Calculated properties

1. amino-functionalized (001) facet of monoclinic-phase HfO2, carrying 3.8 NH2 bridges and 3.8 OH bridges per nm², O atom (bonded to 2 H, and to Hf of the surface; donating an H bond to O) of intact adsorbed H2O, coverage 0.95 per nm²: r²SCAN ΔSCF on r²SCAN+rVV10 geometries (remark: not checked against measurements; the surface is metastable, as it has a lower form; at best metastable, as a reacted form is lower) O 1s CLS relative to O coordinated to 2 H in an isolated H2O molecule -1.27 eV, O 1s BE shift, initial-state part (reference: O bonded to 2 H in gas-phase H2O) 1.09 eV, screening term in ΔE_B(O 1s) relative to O bound to 2 H in H2O(g) -2.36 eV
2. (2×1)-O/W(110) with ½ ML O in threefold hollow sites, etch step *W + *OH + HBr(g) → *W-Br + H2O(g) (HBr turning OH into H2O; once the site has reacted with 1 HBr), 1.13 nm² cell: r²SCAN+rVV10 (remark: not checked against measurements) E_ads before reaction (negative = bound) -0.54 eV
3. CuAu-I ordered In0.5Ga0.5As, tellurium-on-arsenic substitution neighboring a vacancy on the indium sublattice (Te_As–V_In), In and Ga in alternate (001) planes (the real alloy is mostly random), charge -2, atom: In with 3 As at 2.62 to 2.63 Å and 1 Te at 2.81 Å, 2.8 Å from the defect: r²SCAN ΔSCF (remark: such values missed their lab check, which had only other elements; one k-point can split like atoms by about 0.3 eV) In 3d BE shift vs. pristine crystal -0.27 eV, In 3d BE shift due to initial-state effects, relative to the perfect lattice -0.25 eV, final-state contribution to the In 3d core-level shift relative to the perfect crystal -0.02 eV
4. H2O adsorbed on Ru(0001) precovered with 2.5 acac per nm², 1.59 nm² cell, acac: acetylacetonate: RPBE//rev-vdW-DF2 (remark: the same calculation in rev-vdW-DF2 missed its lab check on clean surfaces) adsorption energy, with more negative values meaning stronger binding -0.37 eV